DFT results

r2SCAN+rVV10 gives La-substituted wurtzite Al0.67Sc0.33N (16.7% cation-site substitution) (stress-free, one quasi-random Al24Sc16La8N48 cell, lowest unconstrained path found for polarization reversal in 48 formula units) a saddle-point volume per cation site of 26.40 Å³, an axial ratio c/a at the transition state of 1.524 and a calculated band gap Eg (at the transition state) of 2.5 eV.
r2SCAN+rVV10 gives Lu-substituted wurtzite AlN (33.3% cation-site substitution) (stress-free, one quasi-random Al32Lu16N48 cell, lowest unconstrained path found for polarization reversal in 48 formula units) a saddle-point volume per cation site of 24.59 Å³, an axial ratio c/a at the transition state of 1.540 and a calculated band gap Eg (at the transition state) of 3.2 eV.
r2SCAN+rVV10 predicts that vacancy-compensated Y-doped Pca2₁ Hf0.5Zr0.5O2, Y on 6.25% of cation sites and vacancies on 1.56% of O sites (clamped to the polar phase's (001) plane at +3% biaxial strain, in its own lowest orientation, one quasi-random Hf15Zr15Y2O63 cell) has a cell volume per cation of 35.03 Å³ and an average in-plane stress (positive = tensile, negative = compressive) of 8.5 GPa.
r2SCAN+rVV10 gives wurtzite AlN with 25% Y on the cation sublattice, the Y atoms occupying only every other basal plane (stress-free, Al36Y12N48 cell) a cell volume per cation of 24.17 Å³, a unit-cell c/a ratio of 1.582 and a mean internal coordinate u of 0.3844.